DFT results

W2S2SeTe in P3m1 by MACE-MPA-0+D3(BJ) (machine-learned potential) -> V/N 20.2 A^3/atom
PdNi2Co in #123, (001)-plane biaxial strain: +1% by DFT-PBEsol -> orbital magnetic moment of the most magnetic element 0.078 μB, strain energy E_s 1.676 meV per atom, average in-plane stress (tensile positive) 2.249 GPa
InIr7 in #225 by PET-MAD-S 1.6 (machine-learned potential) -> formation enthalpy 0.04 eV atom⁻¹
ordered CuS0.5Te0.5 in #160 by SevenNet-l3i5 (machine-learned potential) -> bulk modulus B_0 68 GPa